Relaxed structures from a DFT study of CHCHCHC adsorbed on Al/Cu-terminated η2-CuAl(001) (axes b < c < a)

They can include metastable forms and reference structures, such as a clean host or a free molecule. Learned potentials proposed many of the starting structures, and made any amorphous part.

A slab (Al60C4Cu55H3), relaxed in rev-vdW-DF2 with the first 80 atoms held:
122
Lattice="11.861 0 0 -5.7262 10.3872 0 0 0 27.5" pbc="T T F"
Al 3.222 1.439 6
Cu 5.719 1.651 6.026
Al -0.295 3.516 6
Cu 2.202 3.728 6.026
Al 8.048 5.594 6
Cu -1.315 5.806 6.026
Al 4.531 7.671 6
Cu 7.028 7.883 6.026
Al 1.013 9.749 6
Cu 3.511 9.961 6.026
Al 8.217 1.863 6.053
Al 4.699 3.94 6.053
Al 1.182 6.018 6.053
Al -2.335 8.095 6.053
Al 6.008 10.173 6.053
Cu 1.074 1.818 7.314
Cu 9.417 3.895 7.314
Cu 5.9 5.973 7.314
Cu 2.382 8.05 7.314
Cu -1.135 10.128 7.314
Cu 10.333 1.429 7.399
Cu 6.815 3.507 7.399
Cu 3.298 5.584 7.399
Cu -0.219 7.662 7.399
Cu -3.737 9.739 7.399
Al 5.745 1.694 8.638
Al 2.228 3.772 8.638
Al -1.29 5.849 8.638
Al 7.054 7.926 8.638
Al 3.536 10.004 8.638
Al 2.954 0.985 8.86
Al -0.563 3.063 8.86
Al 7.78 5.14 8.86
Al 4.263 7.217 8.86
Al 0.745 9.295 8.86
Al 0.163 0.276 9.083
Al 8.507 2.353 9.083
Al 4.989 4.431 9.083
Al 1.472 6.508 9.083
Al -2.046 8.586 9.083
Cu 7.436 0.541 10.321
Cu 3.919 2.618 10.321
Cu 0.401 4.696 10.321
Cu -3.116 6.773 10.321
Cu 5.227 8.851 10.321
Cu 4.834 0.152 10.406
Cu 1.317 2.229 10.406
Cu -2.201 4.307 10.406
Cu 6.143 6.384 10.406
Cu 2.625 8.462 10.406
Al 9.552 0.107 11.668
Cu 0.189 0.319 11.694
Al 2.686 0.531 11.72
Al 6.035 2.185 11.668
Cu 8.532 2.397 11.694
Al -0.832 2.608 11.72
Al 2.517 4.262 11.668
Cu 5.015 4.474 11.694
Al 7.512 4.686 11.72
Al -1 6.34 11.668
Cu 1.497 6.551 11.694
Al 3.995 6.763 11.72
Al -4.518 8.417 11.668
Cu -2.02 8.629 11.694
Al 0.477 8.841 11.72
Cu 7.404 0.486 12.982
Cu 3.886 2.564 12.982
Cu 0.369 4.641 12.982
Cu -3.148 6.718 12.982
Cu 5.195 8.796 12.982
Cu 4.802 0.097 13.067
Cu 1.284 2.175 13.067
Cu -2.233 4.252 13.067
Cu 6.111 6.33 13.067
Cu 2.593 8.407 13.067
Al 0.214 0.362 14.305
Al 8.557 2.44 14.305
Al 5.04 4.517 14.305
Al 1.523 6.595 14.305
Al -1.995 8.672 14.305
Al 5.768 1.765 14.515
Al 2.276 3.845 14.526
Al 7.094 8.005 14.526
Al 3.587 10.059 14.515
Al -1.29 5.848 14.615
Al 2.982 1.029 14.75
Al 4.287 7.263 14.75
Al 0.779 9.352 14.736
Al -0.512 3.103 14.776
Al 7.79 5.204 14.775
Cu 10.245 1.283 16.036
Cu 6.729 3.359 16.035
Cu -0.285 7.55 15.986
Cu 7.657 0.915 16.137
Cu 0.642 5.143 16.15
Cu 3.229 5.443 16.076
Cu -2.841 7.2 16.149
Cu -3.828 9.611 16.076
Cu 4.164 3.057 16.191
Cu 5.493 9.278 16.191
Al 0.539 1.026 17.142
Al 5.463 5.123 17.141
Al 1.868 7.17 17.18
Al -1.658 9.252 17.18
Cu 3.01 1.147 17.259
Al 5.494 1.292 17.293
Al 8.765 2.791 17.258
Cu -0.571 3.297 17.294
Al 1.948 3.414 17.319
Cu 7.987 5.247 17.293
Cu 4.377 7.345 17.259
Al 6.875 7.509 17.318
Cu 0.818 9.419 17.26
Al 3.305 9.59 17.293
Al -1.253 5.91 17.699
C -2.261 4.209 18.305
C -0.957 6.426 19.563
C -2.193 4.341 19.71
H -0.456 7.276 20.037
C -1.537 5.456 20.343
H 9.216 3.588 20.372
H -1.528 5.484 21.44

A slab (Al60C4Cu55H3), relaxed in rev-vdW-DF2 with the first 80 atoms held:
122
Lattice="11.861 0 0 -5.7262 10.3872 0 0 0 27.5" pbc="T T F"
Al 3.222 1.439 6
Cu 5.719 1.651 6.026
Al -0.295 3.516 6
Cu 2.202 3.728 6.026
Al 8.048 5.594 6
Cu -1.315 5.806 6.026
Al 4.531 7.671 6
Cu 7.028 7.883 6.026
Al 1.013 9.749 6
Cu 3.511 9.961 6.026
Al 8.217 1.863 6.053
Al 4.699 3.94 6.053
Al 1.182 6.018 6.053
Al -2.335 8.095 6.053
Al 6.008 10.173 6.053
Cu 1.074 1.818 7.314
Cu 9.417 3.895 7.314
Cu 5.9 5.973 7.314
Cu 2.382 8.05 7.314
Cu -1.135 10.128 7.314
Cu 10.333 1.429 7.399
Cu 6.815 3.507 7.399
Cu 3.298 5.584 7.399
Cu -0.219 7.662 7.399
Cu -3.737 9.739 7.399
Al 5.745 1.694 8.638
Al 2.228 3.772 8.638
Al -1.29 5.849 8.638
Al 7.054 7.926 8.638
Al 3.536 10.004 8.638
Al 2.954 0.985 8.86
Al -0.563 3.063 8.86
Al 7.78 5.14 8.86
Al 4.263 7.217 8.86
Al 0.745 9.295 8.86
Al 0.163 0.276 9.083
Al 8.507 2.353 9.083
Al 4.989 4.431 9.083
Al 1.472 6.508 9.083
Al -2.046 8.586 9.083
Cu 7.436 0.541 10.321
Cu 3.919 2.618 10.321
Cu 0.401 4.696 10.321
Cu -3.116 6.773 10.321
Cu 5.227 8.851 10.321
Cu 4.834 0.152 10.406
Cu 1.317 2.229 10.406
Cu -2.201 4.307 10.406
Cu 6.143 6.384 10.406
Cu 2.625 8.462 10.406
Al 9.552 0.107 11.668
Cu 0.189 0.319 11.694
Al 2.686 0.531 11.72
Al 6.035 2.185 11.668
Cu 8.532 2.397 11.694
Al -0.832 2.608 11.72
Al 2.517 4.262 11.668
Cu 5.015 4.474 11.694
Al 7.512 4.686 11.72
Al -1 6.34 11.668
Cu 1.497 6.551 11.694
Al 3.995 6.763 11.72
Al -4.518 8.417 11.668
Cu -2.02 8.629 11.694
Al 0.477 8.841 11.72
Cu 7.404 0.486 12.982
Cu 3.886 2.564 12.982
Cu 0.369 4.641 12.982
Cu -3.148 6.718 12.982
Cu 5.195 8.796 12.982
Cu 4.802 0.097 13.067
Cu 1.284 2.175 13.067
Cu -2.233 4.252 13.067
Cu 6.111 6.33 13.067
Cu 2.593 8.407 13.067
Al 0.214 0.362 14.305
Al 8.557 2.44 14.305
Al 5.04 4.517 14.305
Al 1.523 6.595 14.305
Al -1.995 8.672 14.305
Al 5.739 1.778 14.494
Al 2.286 3.849 14.527
Al 7.076 8.014 14.531
Al -1.264 5.9 14.551
Al 3.582 9.966 14.598
Al -0.512 3.119 14.743
Al 0.728 9.313 14.71
Al 2.966 1.034 14.753
Al 7.816 5.198 14.803
Al 4.325 7.246 14.771
Cu 7.623 0.88 15.897
Cu 10.229 1.317 15.937
Cu 6.719 3.351 16.035
Cu 0.676 5.131 16.147
Cu 3.227 5.462 16.102
Cu -0.282 7.519 16.11
Cu -3.816 9.592 16.086
Cu 4.16 3.06 16.181
Cu -2.874 7.173 16.158
Cu 5.463 9.334 16.274
Al 0.544 0.999 17.121
Al 5.447 5.138 17.148
Al 1.968 7.32 17.124
Al -1.602 9.316 17.117
Cu -0.557 3.19 17.239
Cu 0.889 9.479 17.222
Cu 3.036 1.146 17.257
Al 5.558 1.326 17.288
Al 1.958 3.387 17.318
Cu 4.389 7.422 17.291
Al 6.867 7.511 17.345
Cu 7.949 5.143 17.377
Al -1.414 5.615 17.361
Al 8.517 2.558 17.536
Al 3.395 10.097 17.672
C -2.157 4.029 18.251
C 8.813 1.345 19.095
C -1.71 3.397 19.485
H 8.101 0.748 19.687
C 9.718 2.123 19.892
H -1.025 3.929 20.159
H 10.048 1.771 20.878

A slab (Al60C4Cu55H3), relaxed in rev-vdW-DF2 with the first 80 atoms held:
122
Lattice="11.861 0 0 -5.7262 10.3872 0 0 0 27.5" pbc="T T F"
Al 3.222 1.439 6
Cu 5.719 1.651 6.026
Al -0.295 3.516 6
Cu 2.202 3.728 6.026
Al 8.048 5.594 6
Cu -1.315 5.806 6.026
Al 4.531 7.671 6
Cu 7.028 7.883 6.026
Al 1.013 9.749 6
Cu 3.511 9.961 6.026
Al 8.217 1.863 6.053
Al 4.699 3.94 6.053
Al 1.182 6.018 6.053
Al -2.335 8.095 6.053
Al 6.008 10.173 6.053
Cu 1.074 1.818 7.314
Cu 9.417 3.895 7.314
Cu 5.9 5.973 7.314
Cu 2.382 8.05 7.314
Cu -1.135 10.128 7.314
Cu 10.333 1.429 7.399
Cu 6.815 3.507 7.399
Cu 3.298 5.584 7.399
Cu -0.219 7.662 7.399
Cu -3.737 9.739 7.399
Al 5.745 1.694 8.638
Al 2.228 3.772 8.638
Al -1.29 5.849 8.638
Al 7.054 7.926 8.638
Al 3.536 10.004 8.638
Al 2.954 0.985 8.86
Al -0.563 3.063 8.86
Al 7.78 5.14 8.86
Al 4.263 7.217 8.86
Al 0.745 9.295 8.86
Al 0.163 0.276 9.083
Al 8.507 2.353 9.083
Al 4.989 4.431 9.083
Al 1.472 6.508 9.083
Al -2.046 8.586 9.083
Cu 7.436 0.541 10.321
Cu 3.919 2.618 10.321
Cu 0.401 4.696 10.321
Cu -3.116 6.773 10.321
Cu 5.227 8.851 10.321
Cu 4.834 0.152 10.406
Cu 1.317 2.229 10.406
Cu -2.201 4.307 10.406
Cu 6.143 6.384 10.406
Cu 2.625 8.462 10.406
Al 9.552 0.107 11.668
Cu 0.189 0.319 11.694
Al 2.686 0.531 11.72
Al 6.035 2.185 11.668
Cu 8.532 2.397 11.694
Al -0.832 2.608 11.72
Al 2.517 4.262 11.668
Cu 5.015 4.474 11.694
Al 7.512 4.686 11.72
Al -1 6.34 11.668
Cu 1.497 6.551 11.694
Al 3.995 6.763 11.72
Al -4.518 8.417 11.668
Cu -2.02 8.629 11.694
Al 0.477 8.841 11.72
Cu 7.404 0.486 12.982
Cu 3.886 2.564 12.982
Cu 0.369 4.641 12.982
Cu -3.148 6.718 12.982
Cu 5.195 8.796 12.982
Cu 4.802 0.097 13.067
Cu 1.284 2.175 13.067
Cu -2.233 4.252 13.067
Cu 6.111 6.33 13.067
Cu 2.593 8.407 13.067
Al 0.214 0.362 14.305
Al 8.557 2.44 14.305
Al 5.04 4.517 14.305
Al 1.523 6.595 14.305
Al -1.995 8.672 14.305
Al 5.769 1.734 14.549
Al 2.256 3.853 14.522
Al -1.229 5.889 14.521
Al 7.06 7.999 14.521
Al 3.593 10.068 14.522
Al 7.801 5.175 14.728
Al 2.974 1.036 14.775
Al -0.533 3.1 14.75
Al 4.281 7.263 14.75
Al 0.781 9.337 14.775
Cu -2.905 7.13 15.997
Cu 7.697 0.958 16.123
Cu 10.264 1.283 16.084
Cu 4.158 3.047 16.123
Cu 6.746 3.388 16.069
Cu 3.204 5.452 16.084
Cu -0.348 7.528 16.06
Cu -3.792 9.561 16.06
Cu 0.662 5.124 16.187
Cu 5.477 9.286 16.187
Al 0.634 0.951 17.139
Al 8.949 3.074 17.122
Al 5.406 5.166 17.122
Al 1.836 7.246 17.139
Cu 7.876 5.302 17.248
Cu 3.136 1.031 17.294
Al 5.663 1.555 17.348
Cu -0.443 3.202 17.258
Al 2.037 3.338 17.321
Al -1.504 5.513 17.338
Cu 4.327 7.39 17.258
Al 6.863 7.576 17.338
Cu 0.699 9.476 17.293
Al 3.249 9.627 17.321
Al -1.924 8.791 17.637
C 4.8 0.092 18.31
C -2.252 8.228 19.488
C -1.023 10.307 19.712
H -2.759 7.367 19.934
C -1.687 9.18 20.305
H 5.141 0.658 20.399
H -1.716 9.125 21.401

A slab (Al60C4Cu55H3), relaxed in rev-vdW-DF2 with the first 80 atoms held:
122
Lattice="11.861 0 0 -5.7262 10.3872 0 0 0 27.5" pbc="T T F"
Al 3.222 1.439 6
Cu 5.719 1.651 6.026
Al -0.295 3.516 6
Cu 2.202 3.728 6.026
Al 8.048 5.594 6
Cu -1.315 5.806 6.026
Al 4.531 7.671 6
Cu 7.028 7.883 6.026
Al 1.013 9.749 6
Cu 3.511 9.961 6.026
Al 8.217 1.863 6.053
Al 4.699 3.94 6.053
Al 1.182 6.018 6.053
Al -2.335 8.095 6.053
Al 6.008 10.173 6.053
Cu 1.074 1.818 7.314
Cu 9.417 3.895 7.314
Cu 5.9 5.973 7.314
Cu 2.382 8.05 7.314
Cu -1.135 10.128 7.314
Cu 10.333 1.429 7.399
Cu 6.815 3.507 7.399
Cu 3.298 5.584 7.399
Cu -0.219 7.662 7.399
Cu -3.737 9.739 7.399
Al 5.745 1.694 8.638
Al 2.228 3.772 8.638
Al -1.29 5.849 8.638
Al 7.054 7.926 8.638
Al 3.536 10.004 8.638
Al 2.954 0.985 8.86
Al -0.563 3.063 8.86
Al 7.78 5.14 8.86
Al 4.263 7.217 8.86
Al 0.745 9.295 8.86
Al 0.163 0.276 9.083
Al 8.507 2.353 9.083
Al 4.989 4.431 9.083
Al 1.472 6.508 9.083
Al -2.046 8.586 9.083
Cu 7.436 0.541 10.321
Cu 3.919 2.618 10.321
Cu 0.401 4.696 10.321
Cu -3.116 6.773 10.321
Cu 5.227 8.851 10.321
Cu 4.834 0.152 10.406
Cu 1.317 2.229 10.406
Cu -2.201 4.307 10.406
Cu 6.143 6.384 10.406
Cu 2.625 8.462 10.406
Al 9.552 0.107 11.668
Cu 0.189 0.319 11.694
Al 2.686 0.531 11.72
Al 6.035 2.185 11.668
Cu 8.532 2.397 11.694
Al -0.832 2.608 11.72
Al 2.517 4.262 11.668
Cu 5.015 4.474 11.694
Al 7.512 4.686 11.72
Al -1 6.34 11.668
Cu 1.497 6.551 11.694
Al 3.995 6.763 11.72
Al -4.518 8.417 11.668
Cu -2.02 8.629 11.694
Al 0.477 8.841 11.72
Cu 7.404 0.486 12.982
Cu 3.886 2.564 12.982
Cu 0.369 4.641 12.982
Cu -3.148 6.718 12.982
Cu 5.195 8.796 12.982
Cu 4.802 0.097 13.067
Cu 1.284 2.175 13.067
Cu -2.233 4.252 13.067
Cu 6.111 6.33 13.067
Cu 2.593 8.407 13.067
Al 0.214 0.362 14.305
Al 8.557 2.44 14.305
Al 5.04 4.517 14.305
Al 1.523 6.595 14.305
Al -1.995 8.672 14.305
Al 5.788 1.77 14.517
Al 7.094 8.008 14.516
Al 3.579 10.08 14.542
Al 2.261 3.793 14.564
Al -1.314 5.868 14.598
Al 3.015 0.994 14.745
Al 7.75 5.187 14.719
Al 4.296 7.284 14.747
Al 0.782 9.35 14.735
Al -0.522 3.098 14.774
Cu 0.607 5.139 16.021
Cu 3.218 5.471 15.985
Cu -0.28 7.529 15.992
Cu 10.251 1.318 16.089
Cu 6.725 3.353 16.073
Cu -2.868 7.176 16.13
Cu -3.824 9.591 16.087
Cu 7.693 0.961 16.194
Cu 4.167 3.051 16.2
Cu 5.467 9.284 16.203
Al 0.584 1.02 17.133
Al 8.927 3.103 17.144
Al 5.37 5.124 17.132
Cu 7.849 5.286 17.202
Al -1.641 9.199 17.194
Cu 0.83 9.38 17.238
Cu 3.038 1.114 17.262
Al 5.496 1.253 17.281
Cu 4.297 7.333 17.26
Al 6.818 7.518 17.29
Al 3.264 9.55 17.299
Cu -0.514 3.273 17.358
Al 2.057 3.404 17.415
Al 1.755 6.982 17.48
Al -1.5 5.569 17.681
C 0.749 4.72 18.114
C 1.061 5.708 19.135
C -1.219 6.603 19.306
H 1.984 5.551 19.716
C 0.057 6.537 19.785
H -1.956 7.234 19.817
H 0.401 7.125 20.647
